{"formula": "amorphous InGaZnO₄ (a-InGaZnO₄)", "case": "Zn atom (bonded to 4 O; 3.60 Å from the defect) at an O vacancy (charge 0; the missing O was bonded to 1 Ga and 2 Zn; nearest metals Zn at 1.8 Å, Zn at 2.4 Å, Ga at 3.5 Å, Zn at 3.6 Å and Zn at 3.6 Å)", "xc": "r2SCAN meta-GGA", "remark": "not checked against measurements; a learned potential made the glass; it may ionize in a larger cell; includes a lasting rearrangement of the glass; with the core hole its sign may differ", "initial-state Zn 1s core-level shift (CLS) from the mean Zn binding energy in the defect-free film [eV]": 0.43, "Zn 1s binding energy shift without final-state effects, relative to the same atom in the absence of the defect [eV]": -0.01}